ordered Ga0.5Al0.5N (Pna21, #33) by r2SCAN+rVV10 => compression modulus 207 GPa
scandium telluride Sc4Te5 (I4/m, #87) by r²SCAN => elastic shear modulus 35 GPa, Young's modulus 86 GPa